Computed values

* Cr on Mo's site beside a vacancy of S in free-standing monolayer 2H-MoS2: HSE06 hybrid DFT (remark: the spin is unsure; such sites, shapes and spins missed their lab check) N_↑ − N_↓ (q = 0) 2 μB
* aminated monoclinic HfO2(001), with 3.8 bridging NH2 and 3.8 bridging OH per nm², C atom (in C5H7O2; bonded to O and 2 C; one of 2 alike) of reacted acetylacetone (enol) (split into C5H7O2 (on Hf) and H (on N)), coverage 0.95 per nm²: PBEsol ΔSCF on r2SCAN+rVV10 geometries (remark: not checked against measurements; the surface is metastable, as it has a lower form; other products may be lower; less sure, as electrons probably drifted into a level that the hole pulls down) ΔEb(C 1s) relative to the C site in an isolated Hacac molecule bonded to O and 2 C (non-H neighbors at 1.25, 1.43 and 1.50 Å) -1.09 eV
* SiN:H (amorphous, H content 20 at.%, model Si44N62H26), reaction Si-N + H2O → Si-OH + H-N of one molecule with one Si-N bond, at one 1.79 Å bond picked for a low transition state and for a low product, with the attacked Si bonded to 1 H and 3 N, and the leaving N to 1 H and 2 Si at angles of 109° and 136° to the bond, with the molecule beside it, before it reacts: r2SCAN+rVV10 (remark: the glass is a bond-switching model) Bader charge on the attacked Si atom 3.00 e, net Bader charge on the departing N -1.98 e, atoms-in-molecules (AIM) net charge of the molecule's oxygen -1.29 e, partial charge (Bader) on the transferred H 0.63 e
* the reaction CHCHCHCHC* → CHCHCHC* + CH* on Ru/Si-terminated CsCl-type RuSi(110): harmonic transition-state theory on rev-vdW-DF2 (remark: this method missed its lab check on barriers; the surface itself rearranges) log10 kf(200 °C) in s⁻¹ 1.1, log10 kf(300 °C) in s⁻¹ 3.1, log10 kf(400 °C) in s⁻¹ 4.6
* amorphous InGaZnO4 (cooled at 270 K/ps), Ga atom (bonded to 5 O at 1.81 to 2.12 Å), defect-free, quenched sample 5: HSE06 on r2SCAN geometries (remark: such values missed their lab check; a learned potential made the glass) gallium-71 quadrupolar coupling C_Q -23.2 MHz
* gas-phase dissociation SiPh(OMe)3 → SiPh(OMe)2 + OCH3: ωB97M-V//ωB97X-D3(BJ) (remark: not checked against measurements) BDE(0 K) 5.29 eV
* Cu2O(100) with 5.6 bridging OH per nm² (a model of copper's native oxide), reaction Hf(MeCp)2Me(OMe) → Hf(MeCp)2(OMe)* + Me* (Hf(MeCp)2Me(OMe) = methoxo(methyl)bis(methylcyclopentadienyl)hafnium), 1.43 nm² cell: r2SCAN+rVV10 dTS(Hf–O) of the bond formed in the reaction 2.31 Å, dTS(C–Cu) of the bond formed in the reaction 2.12 Å, Hf–C separation at the saddle point for the bond that breaks 2.47 Å, lower limit on the imaginary-mode wavenumber at the TS 47 cm-1
* amorphous SiO2 with 4.1 OH per nm², reaction O-H* + Ru(dmbd)(CO)3 → O-Ru(CO)3(dmbd·H)* (Ru(dmbd)(CO)3 = tricarbonyl(2,3-dimethylbutadiene)ruthenium) at a full inhibitor layer of butylphosphonic acid (bound by BuPO3H2 + OH* → PC4H10O3* + H2O; 3.4 per nm²), less one molecule per cell,, 1.45 nm² cell: rev-vdW-DF2//r2SCAN+rVV10 (remark: not checked against measurements; one patch of a glass that a learned potential made; the slab has a lower form) reaction energy from the separated reactants to the adsorbed products 0.48 eV
* bimolecular gas-phase O-transfer step from WOF4 + CO to WF4 + CO2: CCSD(T)//ωB97X-D3(BJ) (remark: the same calculation in ωB97M-V missed its lab check on activation energies; part of the path wasn't followed, so the barrier may be higher; a far lower saddle may exist; its basis overbinds saddles with such heavy atoms, so the barrier is probably too low) enthalpy barrier at 298 K for the singlet channel relative to the free reactants 183.7 kJ mol⁻¹
* gas-phase formation of Ni(NH2NH)Cl and HCl from NiCl2 and N2H4 by protonolysis: PBE0-D3(BJ)//ωB97X-D3(BJ) (remark: the same calculation in ωB97M-V missed its lab check on transition metals' reaction enthalpies; a ground state's spin is unsure) ΔrH(298 K) 48.7 kJ mol⁻¹
* amorphous In-Ga-Zn oxide (In:Ga:Zn = 3:1:2), Zn atom (bonded to 4 O; 2.42 Å from the defect) at an O vacancy (charge +2; the missing O was bonded to 1 In, 1 Ga and 2 Zn; nearest metals Ga at 1.9 Å, In at 2.4 Å, Zn at 2.4 Å, Zn at 2.9 Å and Zn at 3.0 Å): HSE06 on r2SCAN geometries (remark: such values missed their lab check; a learned potential made the glass; includes a lasting rearrangement of the glass; the sign means little, as η is near 1) C_Q(⁶⁷Zn) -28.1 MHz
* the gas-phase dissociative electron attachment e⁻ + GaMe2F → GaMe2 + F⁻: ωB97M-V//ωB97X-D3(BJ) (remark: not checked against measurements) 0 K thermochemical threshold energy 2.48 eV
* cobalt disilicide (space group Fm-3m), magnesium impurity atoms dissolved, chemical potentials bounded by the elemental phases or spontaneous vacancy formation, competing compounds not considered: r2SCAN meta-GGA (remark: not checked against measurements) Q_int (equilibrium, Co-rich, from the most stable site) 3.01 eV, Q_int (equilibrium, Si-rich, from the most stable site) 2.60 eV
* aqueous reaction with reactants H2O and Ge(OH)2(GeH3)2 and products GeH4 and Ge(OH)3(GeH3), 1 mol dm⁻³ in pure water, undissociated forms, no explicit solvent: LC-ωPBE-D3(BJ)/SMD//B3LYP-D4 (remark: checked against only a few measurements) G(products) − G(reactants) at 25 °C -22.6 kJ mol⁻¹
* Zr vacancy on Al-terminated L12 Al3Zr(110), bulk-truncated surface, most stable termination: DFT (PBEsol) (remark: not checked against measurements) E_form^eff (T = 300 °C, vs. bulk crystal at exact stoichiometry) 1.46 eV
* aqueous reaction with reactants H2O and GeH2(OH)(GeH3) and products H2 and GeH(OH)2(GeH3), 1 mol dm⁻³ in pure water, undissociated forms, no explicit solvent: PBE0-D3(BJ)/SMD//B3LYP-D4 (remark: checked against only a few measurements) G(products) − G(reactants) at 25 °C -15.1 kJ mol⁻¹